Calculated properties

Formula & Symmetry & System & Functional & Result \\
\hline
orthorhombic Nb-Cr compound Nb$_{5}$Cr & Cmmm, orthorhombic & - & HISS & N(E) within ~0.2 eV of E$_{F}$ 0.906 states/eV per atom \\
tetragonal Hf-Ti-Zn compound HfTi$_{3}$Zn$_{2}$ & P4mm, tetragonal & with the lattice vectors of HfTi$_{3}$Cu$_{2}$ & r²SCAN & N(E) within ~0.2 eV of E$_{F}$ 0.862 states/eV per atom; direction-averaged ω$_{p}$ 3.955 eV; ħω_p,ab 4.192 eV; ω$_{p}$ ∥ c 3.434 eV; orientation-averaged ρλ product 10.84 10⁻¹⁶ Ω m²; in-plane ρλ product 9.661 10⁻¹⁶ Ω m² \\